Computed values

crystal, symmetry, case, theory, remark, result
Mo3WS8, #25, -, GFN1-xTB (tight binding), doubtful: it relaxed to a cell whose proportions differ from the given one's by over 8%, harmonic mean of the directional hole effective masses 0.942 m_e; G_VRH 27.88 GPa; isotropic Young's modulus in the Voigt–Reuss–Hill (VRH) scheme 71.73 GPa; Poisson's ratio (Voigt–Reuss–Hill average) 0.286
InNaTe2, #140, at 2 GPa, r²SCAN, -, harmonic mean of the directional hole effective masses 0.484 m_e